Simulation summary

Formula & System & Functional & Remark & Decadic logarithm of an upper limit on the reaction rate constant in cm³ per molecule per second at 100 °C in the high-pressure limit & Decadic logarithm of an upper limit on the reaction rate constant in cm³ per molecule per second at 200 °C in the high-pressure limit & Decadic logarithm of an upper limit on the reaction rate constant in cm³ per molecule per second at 300 °C in the high-pressure limit & Decadic logarithm of an upper limit on the reaction rate constant in cm³ per molecule per second at 400 °C in the high-pressure limit \\
\hline
ScBr$_{3}$ + SiF$_{2}$ → Sc(SiBrF$_{2}$)Br$_{2}$ (insertion, gas phase) & - & collision-limit rate theory on ωB97M-V//ωB97X-D3(BJ) & this method missed its lab check on rates; no saddle was found, and the real rate may be far lower; a species has a lower isomer; one step's saddle wasn't found in DFT; may be far slower at low pressure; the bond is only partly broken in the product & -9.5 & -9.5 & -9.4 & -9.5 \\
gas-phase ligand exchange Ti(N(CH3)2)2Cl2 + BH3 → TiH(N(CH3)2)2Cl + BH2Cl & - & collision-limit rate theory on PBE0-D3(BJ)//ωB97X-D3(BJ) & not checked against measurements; no saddle was found, and the real rate may be far lower & -21.5 & -18.7 & -16.8 & -15.5 \\
the gas-phase protolysis Ni(acac)2 + HN(CH3)2 → Ni(N(CH3)2)(acac) + Hacac & Hacac: acetylacetone (enol), acac: acetylacetonate & collision-limit rate theory on r²SCAN-D4//ωB97X-D3(BJ) & the same calculation in ωB97M-V missed its lab check on rates; no saddle was found, and the real rate may be far lower; a ground state's spin is unsure & -21.9 & -19.0 & -17.1 & -15.8 \\
gas-phase Ir(hfac)(CO)$_{2}$ + CH$_{3}$OH ⟶ Ir(CH$_{3}$O)(CO)$_{2}$ + Hhfac & Hhfac: hexafluoroacetylacetone (enol), hfac: hexafluoroacetylacetonate & collision-limit rate theory on PW6B95-D3(BJ)//ωB97X-D3(BJ) & the same calculation in ωB97M-V missed its lab check on rates; no saddle was found, and the real rate may be far lower & -27.9 & -23.5 & -20.7 & -18.7 \\
the gas-phase ligand exchange TiH2I2 + BH3 → TiH3I + BH2I & - & collision-limit rate theory on CCSD(T)//ωB97X-D3(BJ) & not checked against measurements; no saddle was found, and the real rate may be far lower; the pair may be trapped as a complex & -27.7 & -23.7 & -21.0 & -19.1 \\
the gas-phase ligand exchange Ta(C2H5)F4 + Zn(C2H5)2 → Ta(C2H5)2F3 + Zn(C2H5)F & - & collision-limit rate theory on ωB97M-V//ωB97X-D3(BJ) & not checked against measurements; no saddle was found, and the real rate may be far lower; one step's saddle wasn't found in DFT & -18.4 & -16.5 & -15.3 & -14.4 \\
gas-phase activation of HI by Rh(Me-amd)(CO) to give the oxidative addition product RhH(Me-amd)I(CO) & Me-amd: N,N'-dimethylacetamidinate & collision theory for hard spheres 5 Å across & not checked against measurements; no saddle was found, and the real rate may be far lower; may be far slower at low pressure & -9.6 & -9.6 & -9.5 & -9.5 \\
the gas-phase ligand exchange ScH2Br + SiH4 → ScH3 + SiH3Br & - & collision-limit rate theory on CCSD(T)//ωB97X-D3(BJ) & not checked against measurements; no saddle was found, and the real rate may be far lower & -31.1 & -26.5 & -23.4 & -21.3 \\